| Formula | System | Theory | Remark | Al 2p3/2 BE (vs. E_vac of the adsorbate-free surface, one-point calibration to experiment) [eV] |
|---|---|---|---|---|
| hydroxylated α-Al2O3(0001), with 15.3 bridging OH per nm² | Al atom (in C4H10AlO3; bonded to 2 C and O, and to 2 O of the surface) of the adsorbed product of the step O-AlEt2* + O3 → O-AlEt(CH2CH2-OOOH)* (earlier: AlEt3 monomer binds at O-H and loses Et as C2H6), coverage 0.73 per nm² | HSE06 ΔSCF on r2SCAN+rVV10 geometries | its lab check passed, but had no case like this; its calibration, in a metal, may not carry over; the product may have lower forms | 77.16 |